Calculated properties

At the r²SCAN with semicore states level, a Ga atom (bonded to 5 O at 1.86 to 2.13 Å) (the lower in coupling of 2 such) in amorphous Ga-Zn-O with Ga:Zn = 5:1 (defect-free, quenched sample 8) (remark: such values missed their lab check; a learned potential made the glass) shows a NQCC C_Q for Ga-71 of -17.7 MHz.
According to LAK on r²SCAN geometries, a Ga atom (bonded to 4 O and 1 H; to 4 O without the defect; 1.84 Å from the defect) at an O vacancy holding two H (charge 0; as two H on metals; the missing O was bonded to 1 In, 1 Ga and 2 Zn; nearest metals Zn at 1.9 Å, Zn at 2.0 Å, In at 2.2 Å, Ga at 2.3 Å and Ga at 3.6 Å) in amorphous In-Ga-Zn-O (In:Ga:Zn = 1:4:1) (remark: such values missed their lab check; a learned potential made the glass; includes a lasting rearrangement of the glass) has a NQCC C_Q for Ga-71 of -13.6 MHz.
At the LAK on r²SCAN geometries level, a Ga atom (bonded to 4 O; 4.00 Å from the defect) at an O vacancy (charge 0; the missing O was bonded to 3 Ga; nearest metals Ga at 1.5 Å, Ga at 1.6 Å, Ga at 2.1 Å, Ga at 3.2 Å and Ga at 3.4 Å) in Ga2O3 in the amorphous phase (remark: such values missed their lab check; a learned potential made the glass) shows a NQCC C_Q for Ga-71 of -18.7 MHz.
At the LAK on r²SCAN geometries level, a Ga atom (bonded to 5 O; 3.04 Å from the defect) at interstitial H (charge -1; as a hydroxyl; nearest metals Ga at 2.4 Å, Zn at 2.7 Å, Ga at 2.8 Å, Ga at 3.0 Å and Ga at 3.0 Å) in amorphous Ga-Zn oxide (Ga:Zn = 2:1) (remark: such values missed their lab check; a learned potential made the glass; metals trap two of the electrons) shows a NQCC C_Q for Ga-71 of -12.0 MHz.
According to r²SCAN with semicore states, a Ga atom (bonded to 4 O at 1.81 to 1.87 Å) in amorphous In-Ga-Zn-O (In:Ga:Zn = 1:3:6) (defect-free, quenched sample 6) (remark: such values missed their lab check; a learned potential made the glass) has a NQCC C_Q for Ga-71 of 26.6 MHz.
At the LAK on r²SCAN geometries level, a Ga atom (bonded to 4 O; 2.93 Å from the defect) at an O vacancy holding one H (charge +1; as H on metal; the missing O was bonded to 2 Ga and 1 Zn; nearest metals Ga at 1.8 Å, Zn at 2.2 Å, Ga at 2.9 Å, Zn at 3.1 Å and Zn at 3.2 Å) in amorphous In-Ga-Zn-O (In:Ga:Zn = 1:1:2) (remark: such values missed their lab check; a learned potential made the glass; includes a lasting rearrangement of the glass) shows a NQCC C_Q for Ga-71 of 22.6 MHz.
According to HSE06 on r²SCAN geometries, a Ga atom (bonded to 4 O; 3.83 Å from the defect) at an O vacancy holding one H (charge +1; as H on metal; the missing O was bonded to 1 In and 2 Ga; nearest metals Ga at 1.9 Å, In at 2.3 Å, Ga at 2.5 Å, Ga at 2.8 Å and Ga at 3.5 Å) in amorphous In-Ga-O with In:Ga = 1:2 (remark: such values missed their lab check; a learned potential made the glass) has a NQCC C_Q for Ga-71 of 21.2 MHz.
At the r2SCAN level, a Ga atom (bonded to 4 O; 3.73 Å from the defect) at interstitial H (charge -1; as H on metal; nearest metals Zn at 1.7 Å, Zn at 1.8 Å, Zn at 2.8 Å, Zn at 3.3 Å and Zn at 3.4 Å) in amorphous Ga-Zn-O with Ga:Zn = 1:5 (remark: such values missed their lab check; a learned potential made the glass; usually not the lowest form at this charge; the sign means little, as η is near 1) shows a NQCC C_Q for Ga-71 of -10.0 MHz and a quadrupolar asymmetry parameter ηQ of 0.98.
At the r²SCAN with semicore states level, a Ga atom (bonded to 4 O at 1.82 to 1.88 Å) in amorphous In-Ga-Zn oxide (In:Ga:Zn = 2:1:3) (defect-free, quenched sample 7) (remark: such values missed their lab check; a learned potential made the glass) shows a NQCC C_Q for Ga-71 of -6.9 MHz.
According to HSE06 on r²SCAN geometries, a Ga atom (bonded to 4 O; to 5 O without the defect; 2.60 Å from the defect) at an O vacancy with one H 2.3 Å away (charge -1; as H on metal; the missing O was bonded to 1 In and 2 Ga; the metals nearest to the vacant site are Ga at 1.5 Å, Zn at 1.6 Å, Zn at 2.3 Å, Ga at 2.5 Å and Ga at 3.0 Å) in InGaZnO4 in the amorphous phase (remark: such values missed their lab check; a learned potential made the glass; metals trap two of the electrons, and in HSE06 such forms are almost never as stable as charge +1) has a NQCC C_Q for Ga-71 of 30.0 MHz.
At the r²SCAN with semicore states level, a Ga atom (bonded to 4 O at 1.82 to 1.87 Å) in amorphous In-Ga oxide (In:Ga = 1:5) (defect-free, quenched sample 7) (remark: such values missed their lab check; a learned potential made the glass) shows a NQCC C_Q for Ga-71 of -16.6 MHz.
According to r2SCAN, a Ga atom (bonded to 4 O; 2.85 Å from the defect) at an O vacancy with one H 3.7 Å away (charge -1; as H on metal; the missing O was bonded to 1 In and 2 Ga; the metals nearest to the vacant site are In at 1.5 Å, In at 2.0 Å, In at 2.4 Å, In at 3.3 Å and Ga at 3.3 Å) in amorphous In-Ga-O with In:Ga = 1:1 (remark: such values missed their lab check; a learned potential made the glass; it may ionize in a larger cell; metals trap two of the electrons, and in HSE06 such forms are almost never as stable as charge +1) has a NQCC C_Q for Ga-71 of -24.6 MHz and a quadrupolar asymmetry parameter ηQ of 0.79.
According to r2SCAN, a Ga atom (bonded to 4 O; 3.88 Å from the defect) at an O vacancy with one H 2.7 Å away (charge -1; as H on metal; the missing O was bonded to 2 In and 2 Zn; the metals nearest to the vacant site are In at 1.7 Å, Zn at 1.9 Å, In at 2.0 Å, Zn at 2.7 Å and Ga at 3.6 Å) in amorphous In-Ga-Zn-O (In:Ga:Zn = 5:1:6) (remark: such values missed their lab check; a learned potential made the glass; it may ionize in a larger cell; metals trap two of the electrons, and in HSE06 such forms are almost never as stable as charge +1) has a NQCC C_Q for Ga-71 of 7.4 MHz and a quadrupolar asymmetry parameter ηQ of 0.63.
According to r2SCAN, a Ga atom (with a share of the trapped electrons; neighbours O at 1.85, 1.90 and 1.95 Å; nearest metal Ga at 2.44 Å; 1.77 Å from the defect) at an O vacancy (charge 0; the missing O was bonded to 2 In and 2 Ga; nearest metals Ga at 1.7 Å, Ga at 1.8 Å, In at 2.0 Å, In at 2.4 Å and In at 3.5 Å) in amorphous In-Ga-Zn oxide (In:Ga:Zn = 3:2:1) (remark: such values missed their lab check; a learned potential made the glass; includes a lasting rearrangement of the glass; the sign means little, as η is near 1) has a NQCC C_Q for Ga-71 of 18.3 MHz and a quadrupolar asymmetry parameter ηQ of 0.99.
According to LAK on r²SCAN geometries, a Ga atom (neighbours O at 1.80, 1.83 and 1.86 Å; H at 1.59 Å; nearest metal Ga at 3.03 Å; 1.59 Å from the defect) at an O vacancy holding two H (charge 0; as two H on metals; the missing O was bonded to 2 Ga and 1 Zn; nearest metals Ga at 1.6 Å, Ga at 2.1 Å, Zn at 2.1 Å, Ga at 3.2 Å and In at 3.5 Å) in amorphous In-Ga-Zn-O (In:Ga:Zn = 10:1:1) (remark: such values missed their lab check; a learned potential made the glass; includes a lasting rearrangement of the glass) has a NQCC C_Q for Ga-71 of 9.3 MHz and a quadrupolar asymmetry parameter ηQ of 0.84.
At the LAK on r²SCAN geometries level, a Ga atom (bonded to 4 O at 1.84 to 1.91 Å) in amorphous In-Ga-O with In:Ga = 2:1 (defect-free, quenched sample 8) (remark: such values missed their lab check; a learned potential made the glass) shows a NQCC C_Q for Ga-71 of 11.6 MHz.